First-principles data

According to HISS, interstitial rhodium in m-hafnium dioxide (total magnetic moment 0 μB for q = +3 and 1 μB for q = +2) (remark: an unsure charge correction) has an offset ΔQ of the potential energy curve minima for charge states +3 and +2 of 4.24 amu^½ Å and a largest atomic displacement between the +3 and +2 charge states of 0.50 Å.